| formula | space group | functional | atomic volume [Å³/atom] |
|---|---|---|---|
| orthorhombic C4Na | Immm, no. 71 | r2SCAN | 16 |